thermal ALD of MoSi2 on Si-terminated hexagonal MoSi2(10-11) by sequential exposure to Mo(C6H6)2, SiH4 and H2 (doses: 10 Pa for 2 s then 100 Pa for 10 s then 100 Pa for 10 s, with 5 s purges) was studied in a mean-field microkinetic model on optB88-vdW//rev-vdW-DF2 (worse than guessing on published processes) (remark: this model missed its lab check; the model has no sink for the precursor's carbon, so any that stays limits growth; no growth of MoSi2, with solid SiC favoured; that may be false, as this functional puts deposition too far uphill; not yet steady), where its net Mo growth per cycle (300 °C) equals 0.013 atoms/nm² and its net Si growth per cycle (300 °C) equals 0.025 atoms/nm².